DFT results

formula  case  functional  remark  result
gaseous IrBr  name: iridium monobromide  ωB97M-V//ωB97X-D3(BJ)  a ground state's spin is unsure  Ir 6s component of the MO hosting the attached electron after geometry relaxation of the anion 52 %; Br 4p component of the MO hosting the attached electron after geometry relaxation of the anion 22 %; Ir 5d component of the MO hosting the attached electron after geometry relaxation of the anion 12 %; fraction of the excess-electron orbital not spanned by the occupied free-atom shells at the anion equilibrium geometry 13 %; root-mean-square orbital radius r_rms of the excess electron (relaxed anion) 2.2 Å
gaseous IrHCl  name: chlorohydridoiridium  ωB97M-V//ωB97X-D3(BJ)  -  Ir 6s component of the MO hosting the attached electron after geometry relaxation of the anion 50 %; Ir 5d component of the MO hosting the attached electron after geometry relaxation of the anion 46 %; root-mean-square orbital radius r_rms of the excess electron (relaxed anion) 1.6 Å